- Mg3Nb2O8 (C2/m): DFT-LDA (remark: doubtful) harmonic mean of the directional hole effective masses 3.633 m_0
- NbCo5 (Cmmm), on the lattice of NbIr5: GGA-PBEsol lowest zone-center optical phonon frequency (negative if imaginary) 35.66 1/cm
- Rb3Sc2AlSb3H3 (R3): r2SCAN+D3(BJ)-ATM E_form -0.55 eV/atom
- ReFePd (P3m1), on the lattice of ReFeNi: WC D(E) averaged from about 0.2 eV below to about 0.2 eV above EF 0.910 states/eV per atom, avg. Fermi velocity vF 4.043 10⁵ m/s